Simulation summary

* α-cristobalite SiO2(101) with 4.9 single silanols per nm², C atom (in a molecule with no bond to the surface; bonded to O and 2 C; one of 2 alike) of intact adsorbed 2,2,6,6-tetramethyl-3,5-heptanedione (enol), coverage 0.61 per nm²: HSE06 ΔSCF on r²SCAN+rVV10 geometries (remark: not checked against measurements) core-level C 1s binding-energy shift (relative to C bonded to O and 2 C in gaseous Hthd, 1.32, 1.37 and 1.51 Å from its heavy neighbours) 0.51 eV